Computed values

When the point defect Hf_i in Si (charge 0, spin 1, about C3v symmetry, nucleus: Si with 4 Si at 2.32 to 2.49 Å and 1 Hf at 2.47 Å, 2.47 Å from the atom with the most spin) is calculated with HSE06 (remark: the ground state is unsure; sensitive to the k-mesh; the isotropic part lacks core polarization), the ²⁹Si isotropic hyperfine coupling constant is 7.49 MHz and the ²⁹Si dipolar hyperfine coupling T (A∥ = a_iso + 2T) is -0.40 MHz. We ran PBEsol on HSE06 geometries on the Cl_C–V_C complex in 4H-SiC (4H polytype, charge +2, spin 1/2, on the quasi-cubic site of C and the quasi-cubic site of C, about C1 symmetry, nucleus: Si with 3 C at 1.87 to 1.90 Å and 1 Si at 2.65 Å, with the most spin) (remark: the isotropic part lacks core polarization) and found that its ²⁹Si isotropic hyperfine coupling constant is -215 MHz and its ²⁹Si dipolar hyperfine coupling T (A∥ = a_iso + 2T) is -27.9 MHz. We ran HSE06 on a vacancy of N next to interstitial H in beta-Si3N4 in P63/m (charge +1, spin 1/2, on the N site with 3 Si at a mean 1.73 Å, about Cs symmetry, nucleus: Si with 3 N at 1.69 to 1.71 Å, 3.1 Å from the atom with the most spin) (remark: this charge is never the stable one; the isotropic part lacks core polarization) and found that its ²⁹Si isotropic hyperfine coupling constant is -215 MHz and its ²⁹Si dipolar hyperfine coupling T (A∥ = a_iso + 2T) is -19.4 MHz. We ran HSE06 on the point defect Fe_Si in quartz (SiO2) in P3221 (charge 0, spin 2, about C2 symmetry, nucleus: Si with 4 O at 1.60 to 1.62 Å, 3.2 Å from the atom with the most spin, mean of 2 alike) (remark: the isotropic part lacks core polarization) and found that its ²⁹Si isotropic hyperfine coupling constant is -8.51 MHz and its ²⁹Si dipolar hyperfine coupling T (A∥ = a_iso + 2T) is -0.99 MHz.